Al2GaMn in I4/mmm by DFT (PBEsol) (remark: without LO-TO splitting) => highest Γ-point phonon frequency 391 cm-1